DFT results

## a-InGaZnO4 (low density, 4.75 g/cc), O atom (bonded to 2 In and 1 Ga at 1.82 to 2.31 Å), defect-free, quenched sample 1
HSE06 on r2SCAN geometries results
remark: such values missed their lab check; a learned potential made the glass
quadrupole coupling C_Q of ¹⁷O: 5.00 MHz